* BaSrMnS3 in Pnma, no. 62: r²SCAN+rVV10 electron mass (along b) 0.46 m_e, electron mass (along a) 0.87 m_e, electron mass (along c) 1.0 m_e
* K2PuI4Br2 in C2/m, no. 12: r²SCAN+rVV10 electron mass (at 6° from a) 48 m_e
* Cs4GaBr7 in C2, no. 5: r²SCAN+rVV10 electron mass (at 5° from a) 1.1 m_e, electron mass (along b) 2.0 m_e, electron mass (at 5° from the normal to the ab plane) 2.4 m_e
* C16H21BrO in P21, no. 4: r²SCAN+rVV10 electron mass (along b) 8.3 m_e, electron mass (at 15° from [10−1]) 24 m_e
* C14H20ClIrN2S in P-1, no. 2: r²SCAN+rVV10 electron mass (at 2° from [110]) 27 m_e
* BaIn4Te7 in Pmn21, no. 31: r²SCAN+rVV10 electron mass (along a) 0.15 m_e, electron mass (along c) 1.2 m_e, electron mass (along b) 1.8 m_e
* C16H13ClN2O3 in Cc, no. 9: r²SCAN+rVV10 electron mass (at 15° from the normal to the bc plane) 1.6 m_e, electron mass (along b) 3.6 m_e, electron mass (at 15° from c) 16 m_e
* CaNiF5 in P21/c, no. 14: r²SCAN+U electron mass (along b) 4.8 m_e, electron mass (along a) 26 m_e